Q: What does PET-OMat-S (machine-learned potential) give for CuMn$_{3}$Ag$_{2}$ (Pm) (remark: doubtful; without LO-TO splitting)?
A: The highest zone-center phonon frequency is 217 cm⁻¹.

Q: What does PBEsol give for CrHfF$_{6}$ (I4/mmm) (spin-restricted)?
A: The volume is 15.5 Å³ per atom.

Q: What does r2SCAN give for Fe3Ni5 (Cmmm)?
A: The net magnetic moment is 1.55 μB per atom.

Task: estimate the rVV10 result for Rb$_{2}$K$_{2}$ZnBi$_{2}$ (R-3m).
Answer: volume 46.0 Å³ per atom